adsorbate-free Ir(111), surface Ir atom (bonded to 9 Ir, and to Cl and Ti of the adsorbate; 0.1 Å above the adsorbate-free surface's top heavy atom) beside the adsorbed product of the step TiCl3* → TiCl2* + Cl* (earlier: TiCl4 dissociates at its bond to Cl), θ = 0.98 nm⁻²
functional: r²SCAN+rVV10
remark: the product may have lower forms
shortest Ir-Ir bond distance: 2.68 angstrom
longest Ir–Ir bond length: 2.78 angstrom
bond length between surface Ir and adsorbate Cl: 2.53 angstrom
bond length between surface Ir and adsorbate Ti: 2.94 angstrom